Simulation summary

[HSE] an N vacancy with added H near the interface of Si3N4 on the polar faces of Al0.25Ga0.75N, 1.4 Å into the Al0.25Ga0.75N from interface 1, the metal face, (0001), of Al0.25Ga0.75N against Si3N4 (remark: one site in one model; not checked against measurements): H trapping energy relative to the H interstitial 5.8 Å into Al0.25Ga0.75N (positive = bound), EF = EC of Al0.25Ga0.75N = 0.84 eV